With a mean-field microkinetic model on r²SCAN+rVV10//rev-vdW-DF2 (worse than guessing on published processes), we obtain for thermal atomic layer deposition of rhodium on Rh(111) from RhCp(cod) followed by O2 and then NH3 (doses: 10 Pa for 2 s then 100 Pa for 10 s then 100 Pa for 10 s, with 5 s purges, cod: 1,5-cyclooctadiene) (remark: this model missed its lab check; the model has no sink for the precursor's carbon, so any that stays limits growth; the slab's lower magnetic state isn't used; self-limited growth) a net Rh loading per cycle at T = 300 °C of 1.7 atoms/nm² and a net Rh loading per cycle at T = 400 °C of 1.6 atoms/nm².
With a mean-field microkinetic model on r²SCAN+rVV10//rev-vdW-DF2 (worse than guessing on published processes), we obtain for thermal ALD of RhSi on Si-terminated MnP-type RhSi(011) (axes b < a < c) from Rh(acac)3, then SiCl4, then H2 (doses: 10 Pa for 2 s then 100 Pa for 10 s then 100 Pa for 10 s, with 5 s purges, acac: acetylacetonate) (remark: this model missed its lab check; growth from the precursor alone may be false; the model has no sink for the precursor's carbon, so any that stays limits growth; no growth of RhSi; that may be false, as this functional puts deposition too far uphill; not yet steady) a net Rh loading per cycle at T = 300 °C of 0.093 atoms/nm² and a net Si loading per cycle at T = 300 °C of 0.024 atoms/nm².